r2SCAN run on Ba2Ni3Ga5 in Ibam finished: formation energy per atom = -0.33 eV/atom
r2SCAN run on Ti2CSe in R3m finished: formation energy per atom = -1.17 eV/atom
r2SCAN run on Cs2KCmF6 in P-1 finished: formation energy per atom = -3.46 eV/atom
r²SCAN+U run on AcCoTcO6 in P312 finished: formation energy per atom = -2.15 eV/atom
r²SCAN+rVV10 run on CdAt2 in P-3m1 finished: formation energy per atom = -0.52 eV/atom
r²SCAN+rVV10 run on NbNaTe2 in P6_3/mmc finished: formation energy per atom = -0.77 eV/atom
r2SCAN run on Pd16Mg6Si7 in Fm-3m finished: formation energy per atom = -0.71 eV/atom
r2SCAN run on Sn2La5Si in Pbam finished: formation energy per atom = -0.79 eV/atom
r²SCAN+rVV10 run on BiCdCa2Sb in Cmc2_1 finished: formation energy per atom = -0.89 eV/atom
r2SCAN run on YLaS2 in R3m finished: formation energy per atom = -2.30 eV/atom
r2SCAN run on Sn4Au4Ti3 in I-42m finished: formation energy per atom = -0.35 eV/atom
r²SCAN+rVV10 run on Sn6Te5S in C2/m finished: formation energy per atom = -0.29 eV/atom
r2SCAN run on Pd6Mn2V in Fmmm finished: formation energy per atom = -0.38 eV/atom
r2SCAN run on GaZn2AuLa in Imm2 finished: formation energy per atom = -0.57 eV/atom
r2SCAN run on Ga2Au8Mn in P-1 finished: formation energy per atom = -0.14 eV/atom
r²SCAN+rVV10 run on La3NSe3 in P2_1/c finished: formation energy per atom = -2.22 eV/atom
r2SCAN run on Rh5NbZr6 in Immm finished: formation energy per atom = -0.69 eV/atom
r2SCAN run on Sn6AuPt2 in P-31m finished: formation energy per atom = -0.26 eV/atom
r²SCAN+rVV10 run on C7H3FIN in P-1 finished: formation energy per atom = 0.00 eV/atom
r²SCAN+U run on MoCrSr2O6 in P2_1/c finished: formation energy per atom = -2.73 eV/atom
r²SCAN+rVV10 run on C13H13Br3O3 in P-1 finished: formation energy per atom = -0.15 eV/atom
r2SCAN run on TaTi2HfN4 in P2/m finished: formation energy per atom = -1.69 eV/atom
r2SCAN run on ZnMn2Nb3 in P4/mmm finished: formation energy per atom = 0.04 eV/atom
r2SCAN run on In2CuS3Cl in R-3m finished: formation energy per atom = -0.80 eV/atom